LAK on r2SCAN geometries run on amorphous InGaZnO4 (cooled at 270 K/ps), O atom (bonded to 2 In and 2 Zn; 3.23 Å from the defect) at an O vacancy (charge 0; the missing O was bonded to 1 In, 2 Ga and 1 Zn; nearest metals Ga at 1.5 Å, Zn at 1.7 Å, Ga at 2.4 Å, In at 2.5 Å and In at 3.5 Å) (remark: such values missed their lab check; a learned potential made the glass; the sign means little, as η is near 1) finished: C_Q (e²qQ/h) of ¹⁷O = -2.13 MHz